1. barium magnesium oxide BaMg<sub>2</sub>O<sub>3</sub> (Immm), (100) face, thickness t = 7.1 Å: HISS electron affinity 1.39 eV